DFT results

With r²SCAN, we obtain for the (110) surface plane of ScMo₂O₆ (P4₂/mnm, #136) a surface energy σ of 0.94 J m⁻².

With r²SCAN+U, we obtain for Mg₂MnWO₆ (R3, #146) a wavenumber of the softest optical phonon of 157 1/cm.